Calculated properties

GGA-PBEsol run on tetragonal ZnPdF4 [I-4] finished: calculated widest gap near the Fermi level = 1.459 eV, calculated gap between filled and empty levels = 1.459 eV
GGA-PBEsol run on Pt2SnBi, (001) film, about 15 Å thick ({10-10} on the underlying hexagonal axes), with P for the outermost Bi finished: work function = 5.35 eV
r²SCAN run on (110) monoclinic VTiO3 surface [P21/m], film thickness 9.8 Å (remark: doubtful) finished: density of states within about 0.2 eV of the Fermi level = 0.240 states/eV per atom, spin polarisation near the Fermi level = 80.33 %, largest spin moment on one atom = 1.879 μB
r²SCAN run on rhombohedral GaIn6N7 [R-3] finished: lattice constant a = 8.605 Å, lattice constant c = 7.974 Å
GLLB-SC run on monoclinic ZrSnBr6 [C2/m], ultrathin sheet, 2L (remark: doubtful) finished: hole mass (harmonic mean over directions) = 0.335 m_e
HSE06@PBE run on (010) orthorhombic KCNS surface [Pbcm], film thickness 6.6 Å finished: calculated smallest direct gap = 5.470 eV
N12 run on trigonal ZrHf2Se2Te4 [P3m1], neutral vacancy on the Te sublattice (site 2 of 4), relative to the pure elements, supercell of 36 atoms (remark: doubtful: it includes the strain energy of another functional's geometry) finished: defect formation energy = 3.19 eV
r²SCAN run on tetragonal ZrCd2O4 [P4322] finished: density = 6.274 g/cm³, mean distance to the nearest neighbour = 2.130 Å, lattice constant a = 6.629 Å, lattice constant c = 9.155 Å, mean distance from Zr to its 6 nearest neighbours = 2.117 Å
HSE run on tetragonal ordered Mg0.25Zn0.75Pt [I4/mmm], Cd substitutional on Zn (next to 4 Mg and 8 Pt), 1 of 15 replaced finished: density of states within about 0.4 eV of the Fermi level = 0.189 states/eV per atom
MS1 run on L12 YPd3 [Pm-3m], (111) surface, 9.4 Å film finished: density of states within about 0.2 eV of the Fermi level = 0.549 states/eV per atom
HSE run on orthorhombic V2Mg3O8 [Cmce], Na substitutional on Mg (site 2 of 2), 1 of 6 replaced finished: substitution energy = 5.04 eV
SevenNet-0 (machine-learned potential) run on half-Heusler SnPtMg, neutral vacancy on the Sn sublattice, relative to the pure elements, supercell of 24 atoms finished: defect formation energy = 2.51 eV
r²SCAN run on rhombohedral CoPtO2 [R-3m] finished: volume = 10.3 Å³ per atom
r²SCAN run on (11-20) trigonal BiIn3Au3Sb2 surface [P3m1], film thickness 6.9 Å (remark: doubtful) finished: density of states within about 0.2 eV of the Fermi level = 0.228 states/eV per atom
HSE run on triclinic Al9Cu2Pt4 [P-1] finished: density of states within about 0.4 eV of the Fermi level = 0.184 states/eV per atom
r²SCAN run on ZrRuFeSn [F-43m], (110) surface, 8.9 Å film finished: surface energy = 1.70 J/m²
PET-OMat-S (machine-learned potential) run on cubic CdSe [Fm-3m], Y substitutional on Cd, 1 of 16 replaced finished: substitution energy = -3.45 eV
r²SCAN run on tetragonal ordered Ag3In0.25Al0.75 [P4/mmm], neutral vacancy on the Ag sublattice (site 2 of 5), cell size N_atoms = 32 finished: mean outward shift of the defect site's first shell of neighbours = -0.047 Å, largest shift of a host atom = 0.078 Å
r²SCAN run on RhIr2, (001)-oriented film, approx. thickness 11 Å, Ag instead of the outermost Rh finished: density of states within about 0.2 eV of the Fermi level = 1.230 states/eV per atom
DFT-LDA run on tetragonal Cu4YP2 [P42/mnm], neutral P-on-Cu antisite defect, cell size N_atoms = 28 finished: density of states within about 0.4 eV of the Fermi level = 0.259 states/eV per atom
GGA-PBEsol run on rhombohedral Sn6CuPd12 [R-3] finished: density of states within about 0.4 eV of the Fermi level = 0.365 states/eV per atom
HSE run on Mn [P63/mmc], (0001) surface, 15.9 Å film (remark: doubtful: it includes the strain energy of another functional's geometry) finished: surface energy = 3.05 J/m²
DFT-LDA run on (11-20) rhombohedral ordered InP0.8As0.2 surface [R-3m], film thickness 7.7 Å finished: work function = 5.03 eV
PET-OMAD-S (machine-learned potential) run on (010) orthorhombic Hg3STe2 surface [Cmc21], film thickness 7.7 Å finished: surface energy = 0.14 J/m²